First-principles data

Compound, System, Functional, Remark, Ionization energy [eV]
GeSb₂Se₄, free-standing 2D crystal, HSE03, "doubtful: the step to a band edge, which was taken from another method's bands, may not hold here", 5.01
Pt₃S₂Se₆Sn, "free-standing 2D crystal, uniaxial strain εxx = +0.8%, x ∥ shortest lattice vector", RPBE, -, 5.40
Sb2Se2Te, "sheet, +1.6% biaxial strain in its plane", DFT-LDA, doubtful, 5.70
SeTeW, "free-standing 2D crystal, εxx = +2.25%, other strain components zero, x ∥ shortest lattice vector", HSE06@PBE, doubtful, 5.42